Computed values

HSE06 gives CaSiF6 (Fm-3m) (remark: doubtful) a mh* (harmonic average over directions) of 4.819 m_0.